Calculated properties

crystal  space group  case  method  remark  result
beta-Si3N4  P63/m  C–C complex (C_N–C_N), charge -1, spin 1/2, on the N site with 3 Si at a mean 1.73 Å and the N site with 3 Si at a mean 1.73 Å, about C3h symmetry, nucleus: N with 3 Si at 1.70 to 1.74 Å, 2.89 Å from the atom with the most spin, mean of 3 alike  HSE06 hybrid DFT  this charge is never the stable one  ¹⁴N HFC principal value Aii (lowest in magnitude) -1.71 MHz; nitrogen-14 hyperfine interaction tensor eigenvalue with the middle absolute value -2.69 MHz; ¹⁴N hyperfine A-tensor eigenvalue with the largest absolute value -2.83 MHz; core-polarization contribution to the ¹⁴N isotropic hyperfine coupling constant -0.25 MHz
Si  Fd-3m  Pb_Si at the (111) intrinsic stacking fault, in the q = 0 charge state  r2SCAN (VASP)  -  net atomic charge of Pb from Bader analysis, site nearest the fault plane -0.1 e; d_min(Pb–Si) at the site closest to the fault plane 2.585 Å; Pb off-site displacement (site nearest the fault plane) 0.02 Å; net atomic charge of Pb from Bader analysis, far from the fault -0.2 e; distance from Pb to its nearest Si neighbor in the bulk-like region far from the fault 2.574 Å; off-center displacement of Pb far from the fault 0.00 Å